Simulation summary

Q: What does HSE06 + transition-state theory with r²SCAN prefactors give for chlorine substituting for oxygen in amorphous indium zinc oxide with In:Zn = 2:1 (mean over sites) (remark: a learned potential made the glass; not checked against measurements; only 4 of 8 sites gave a value; a lower hop is often missed; one hop doesn't show how mobile it is)?
A: The log10 of the lowest-barrier hop's rate per second (charge +1, Cl moves to another place, at 100 °C) is -7.8, the log10 of the lowest-barrier hop's rate per second (charge +1, Cl moves to another place, at 250 °C) is -1.7 and the log10 of the lowest-barrier hop's rate per second (charge +1, Cl moves to another place, at 400 °C) is 1.7.